ordered In₀.₇₅Al₀.₂₅As [No. 215], Hf_In, chemically ordered alloy, growth conditions giving the lowest formation energy, Δμ(Hf) = -1.63 eV, Δμ(In) = 0 eV with respect to elemental Hf and In
functional: r2SCAN+rVV10 with HSE06 band edges + a hydrogenic model with r2SCAN's band mass
remark: not checked against measurements
formation energy with Fermi level at valence band top (charge 0): 1.90 eV

hydroxylated α-cristobalite SiO₂(101) (single silanols, 4.9 OH/nm²), Hf atom (in C9H16HfN2; bonded to 2 N and 5 C, and to O of the surface) of the adsorbed product of the step O-Hf(C5H5)(NMe2)2* + H → O-Hf(C5H5)(NMe2)(NMeCH2)* + H2 (earlier: HfCp(NMe2)3 binds at O-H and loses NMe2 as HNMe2), surface concentration Γ = 0.61 nm⁻²
functional: HSE06 ΔSCF on r2SCAN+rVV10 geometries
remark: not checked against measurements; the product may have lower forms; less sure for a transition metal in a compound
core-level Hf 4f7/2 binding-energy shift (relative to Hf bonded to 3 N and 5 C in gaseous HfCp(NMe2)3): 0.71 eV

Co impurity in the Σ27 (115)/[1-10] symmetrical tilt grain boundary of fcc Cu, on the Cu site under the strongest compression, 1 solute/1.00 nm²
functional: DFT (r2SCAN)
remark: this method missed its lab check
segregation energy from a substitutional site in bulk Cu (negative if bound): 0.13 eV

the reaction CH4* → CH3* + H* on Ir(211)
functional: optB88-vdW//rev-vdW-DF2
remark: the same calculation in rev-vdW-DF2 missed its lab check
activation barrier from the adsorbed reactant: 0.30 eV
energy of the transition state relative to the gas-phase reactant: 0.08 eV